Au2Al [Fmmm] | HSE12s | calculated band gap Eg 0.00 eV [measured: Au2Al (phase not stated): band gap 0 eV (metallic, no gap)]
Sc₃Ir₂Co [P-3m1, No. 164], zirconium substitutional on scandium (next to 1 Co and 7 Ir), with 5.56% zirconium | GGA-PBEsol (remark: doubtful: the average over energy may be far from the value at the Fermi level itself, and can even change the other way) | spin polarization near EF 18.30 %
HgGeF6 [R-3], In substituting for Hg, 1 in 4 | optB88-vdW (remark: doubtful: it includes the strain energy of another functional's geometry) | substitutional energy -2.63 eV
La₃YNi₁₄ [R3m, No. 160] | r²SCAN | density 8.459 g cm⁻³ | mean NN distance 2.539 Å | cell length a 4.985 Å | unit cell dimension c 36.32 Å | mean interatomic distance between yttrium and its 16 nearest neighbouring atoms 3.032 Å | mean interatomic distance between lanthanum and its 16 nearest neighbouring atoms 3.054 Å
CaIn₅O₈ [F-43m, No. 216], lead substitutional on indium (4-fold site), 1 of 20 replaced | GGA-PBEsol (remark: doubtful) | substitutional energy 0.11 eV
HfZr₁₂Zn₃ [P4/mmm, No. 123], neutral zirconium-on-zinc antisite defect (site 1 of 2), 32-atom cell, chemical potentials of the pure elements | GGA-PBEsol | formation enthalpy 1.52 eV
AuAl [P-6m2, No. 187], germanium substitutional on aluminum, 1 of 12 replaced | N12 | DOS near EF (about ±0.4 eV) 0.283 states/eV per atom
YZnPS [R-3m, No. 166], 2D slab, 1 ML | LDA | calculated direct band gap 0.949 eV